DFT results

Nb₂Ni₃Ru₃ (space group No. 47) by r²SCAN => net magnetic moment μ 0.07 μB/atom
FeCo₇Ni₂ (space group No. 2) by r²SCAN => net magnetic moment μ 1.70 μB/atom